Simulation summary

5-layer WS<sub>2</sub> with AbA BcB AbA BaB AcA stacking, site order: bottom to top, uppercase = anion by rev-vdW-DF2 with spin-orbit coupling (remark: not checked against measurements) -> valence-band maximum (VBM) at Γ vs. vacuum above the slab -5.395 eV, VBM weight on layer 1 from the bottom 8 %, VBM weight on layer 2 from the bottom 35 %, VBM weight on layer 3 from the bottom 34 %, VBM weight on layer 4 from the bottom 19 %, VBM weight on layer 5 from the bottom 5 %
Ti(NMe2)4 adsorbed on AlN(0001), with NH2 on three in four of the top Al atoms and NH3 on the rest, adsorbed as the whole molecule, 1.00 per square nanometre by r2SCAN+rVV10 (remark: not checked against measurements; the slab has an unscreened polarization field) -> E<sub>ad</sub> (negative values indicate attraction to the surface) -0.73 eV
a-Al<sub>2</sub>O<sub>3</sub> with an OH site density of 7.2 sites/nm², reaction [C4H10Si]H* + MoCl5 → [C4H10Si]MoCl4* + HCl at a full inhibitor layer of butylsilane (bound by SiH3(nBu) + H* → SiC4H11* + H2; 2.7 per nm²), less one molecule per cell,, surface cell area 1.11 nm², p = 10 Pa by transition-state theory on r2SCAN+rVV10 (remark: not checked against measurements; one patch of a glass that a learned potential made; the slab has a lower form; with estimated vibrations) -> log10 of the net turnover frequency in s⁻¹ at 250 °C, neglecting competing reactions 0.7, log10 of the net turnover frequency in s⁻¹ at 400 °C, neglecting competing reactions 0.4, log10 of the net turnover frequency in s⁻¹ at 550 °C, neglecting competing reactions 0.3
gas-phase electron–LaH<sub>2</sub>(NH<sub>2</sub>) collision process yielding the LaH(NH<sub>2</sub>)⁺ fragment ion, a neutral H atom and 2 free electrons by PBE0-D3(BJ)//ωB97X-D3(BJ) (remark: not checked against measurements) -> E<sub>th</sub> (thermochemical, 0 K) 8.01 eV
InGaZnO<sub>4</sub> in a low-density amorphous state at 5.24 g/cm³, Zn atom (bonded to 4 O; 3.29 Å from the defect) at interstitial H (charge +1; as a hydroxyl; nearest metals Zn at 2.4 Å, In at 2.6 Å, Zn at 2.6 Å, Zn at 2.8 Å and In at 2.9 Å) by HSE06 on r2SCAN geometries (remark: such values missed their lab check; a learned potential made the glass) -> zinc-67 quadrupolar coupling C_Q 21.4 MHz
amorphous oxide with a metal composition of In:Ga:Zn = 1:1:2, Zn atom (bonded to 4 O; 2.76 Å from the defect) at an O vacancy holding two H (charge +2; as one H on metal and a hydroxyl; the missing O was bonded to 2 In and 2 Zn; nearest metals In at 2.0 Å, Zn at 2.5 Å, In at 2.8 Å, Zn at 3.1 Å and Zn at 3.5 Å) by r2SCAN meta-GGA (remark: not checked against measurements; a learned potential made the glass; without the cell's charged background, about 0.2 eV higher per unit of positive charge; with the core hole its sign may differ) -> initial-state Zn 1s core-level binding energy shift relative to the Zn average in the defect-free film 0.57 eV, Zn 1s binding energy shift without final-state effects, relative to the same atom in the absence of the defect 0.32 eV
monoclinic HfO<sub>2</sub>, complex of a fluorine-on-oxygen substitution and a carbon-on-oxygen substitution, charge 0, spin 1/2, on the O site with 4 Hf at a mean 2.20 Å and the O site with 3 Hf at a mean 2.08 Å, about C1 symmetry, nucleus: Hf with 5 O at 2.07 to 2.17 Å, 1 F at 2.21 Å and 1 C at 2.23 Å, 2.23 Å from the atom with the most spin by HSE06 hybrid DFT (remark: this charge is never the stable one) -> Voronoi atomic spin population ρ 0.066 electrons, spin-up minus spin-down s occupation in the atom's PAW sphere 0.003 electrons, PAW-sphere p spin population of the atom 0.007 electrons, d-projected spin magnetization within the atom's PAW sphere 0.056 electrons
bare NiAl(110), intact adsorbed SnCl4, coverage 1.08 per nm² by r2SCAN on r2SCAN+rVV10 geometries (remark: partly dissociated, with a bond stretched by over 18%; at best metastable, as a reacted form is lower) -> work function with the adsorbate present 5.22 eV
dried non-crystalline SiO<sub>2</sub> with strained, surface-exposed Si and free OH at an areal density of 1.4 nm⁻², surface O atom (bonded to 3 Si; 3.7 Å below the adsorbate-free surface's top heavy atom) beside reacted SiPh(OMe)3 (split into C8H11O2Si (on O) and CH3O (on Si)), θ = 0.69 nm⁻² by PBEsol ΔSCF on r2SCAN+rVV10 geometries (remark: its lab check passed, but had no case like this; one small patch, and a learned potential made the glass; the surface is metastable, as it has a lower form; other products may be lower) -> O 1s XPS peak position on a binding-energy scale zeroed at the adsorbate-free surface's vacuum level and calibrated with one measured line 538.99 eV, O 1s relative binding energy (substrate line set to zero) 0.81 eV
WCl<sub>5</sub> on the Si(100)-(2×1):H surface, one H on every dimer atom, adsorbed as the whole molecule, 0.85 per square nanometre by rev-vdW-DF2//r2SCAN+rVV10 (remark: not checked against measurements) -> E<sub>ad</sub> (negative values indicate attraction to the surface) -0.74 eV
antipolar orthorhombic (Pbca) ZrO2 with La on 12.5% of the cation sites and compensating vacancies on 3.12% of the O sites, with the dopants clustered on neighbouring sites, relaxed lattice, Zr<sub>28</sub>La<sub>4</sub>O<sub>62</sub> simulation cell by r2SCAN+rVV10 (remark: not checked against measurements; the polar phase is strongly distorted) -> ΔE relative to the polar Pca2_1 phase -15.8 meV per formula unit
Mn at the (11-23)[1-100] symmetric tilt grain boundary in hcp Ru, substituting for Ru, 3.63 solute atoms per nm² by LDA + Landauer transport (remark: the same calculation in r2SCAN missed its lab check on pure metals' clean boundaries; what a magnetic solute adds depends strongly on the functional; may not be converged) -> solute contribution to the specific grain boundary resistance -0.020 fΩ m², RA product 0.624 fΩ m², mean electron reflectivity 52.0 %, Landauer G/A 0.8337 ×10¹⁵ S/m²